Computed values

monoclinic HfO2 (space group P21/c), S on O's site next to interstitial Cu, charge +1, on the O site with 3 Hf at 2.04 to 2.14 Å, atom: S with 1 Cu at 2.20 Å, 5 Hf at 2.41 to 3.16 Å and 5 O at 2.66 to 2.85 Å, part of the defect / PBEsol ΔSCF on r2SCAN geometries (remark: such values missed their lab check, which had only other elements) / core-level S 2p binding-energy shift (relative to S on O's site at charge 0): 0.77 eV
2H-tungsten(IV) sulfide (space group P63/mmc), defect pair of Nb at the W position and a missing S atom, 2H polytype, at the measured lattice, charge -1, atom: S with 2 W at 2.37 Å and 1 Nb at 2.42 Å, 2.4 Å from the defect / HSE06 ΔSCF on r2SCAN geometries (remark: such values missed their lab check, which had only other elements) / core-level S 2p binding-energy shift (relative to the perfect crystal): -0.86 eV